Simulation summary

Crystal; System; Theory; Smallest bond length between C of the adsorbate and Rh of the surface [Å]; Smallest bond length between O of the adsorbate and Rh of the surface [Å]; Intramolecular C–H bond length of the adsorbed species [Å]; Intramolecular C–O bond length of the adsorbed species [Å]
HCHO on PF₃-precovered Rh(111) (3.0 PF₃/nm²); 1.01 nm² cell; rev-vdW-DF2; 2.08; 2.14; 1.10; 1.39